First-principles data

According to r2SCAN, CuAu3 (space group Pm-3m) has a crystallographic density Dx of 16.78 g/cc, a ΔE vs. competing phases of 16 meV atom⁻¹ and a total density of states (TDOS) at EF of 0.25 per eV per atom.
According to PBE, B2 Mn2 Y1 (space group I4/mmm) has a crystallographic density Dx of 6.07 g/cc, a ΔE vs. competing phases of 67 meV atom⁻¹, a cohesive energy of 5.26 eV/atom and a total density of states (TDOS) at EF of 0.50 per eV per atom.
At the r2SCAN level, R-Nb₂O₅ shows a crystallographic density Dx of 4.50 g/cc, a ΔE vs. competing phases of 8 meV atom⁻¹ and a cohesive energy of 6.75 eV/atom. As measured, Nb2O5 (phase not stated) has a density of 4.47 g/cm³ (given as specific gravity) and a cohesive energy of 6.79 eV per atom.
At the r2SCAN+rVV10 level, RbAuBr3 (space group I4/mmm) shows a crystallographic density Dx of 5.35 g/cc, a ΔE vs. competing phases of -5 meV atom⁻¹ and a cohesive energy of 2.75 eV/atom.
According to r2SCAN, O4 Rh1 Ru1 (space group P2₁/c) has a crystallographic density Dx of 7.13 g/cc, a cohesive energy of 4.95 eV/atom and a total density of states (TDOS) at EF of 0.341 per eV per atom.
According to PBE, tetragonal BiOBr (space group P4/nmm) has a crystallographic density Dx of 6.87 g/cc and a cohesive energy of 3.47 eV/atom. Measurements on BiOBr (P4/nmm) find a density of 8.11 g/cm³ (tetragonal).
According to r2SCAN+U, Cs3 F5 Ni1 (space group P4/mmm) has a crystallographic density Dx of 4.99 g/cc and a ΔE vs. competing phases of 5 meV atom⁻¹.
According to r2SCAN, ordered Cs₀.₆K₀.₄Au (space group R3̄m) has a crystallographic density Dx of 6.76 g/cc and a cohesive energy of 2.40 eV/atom.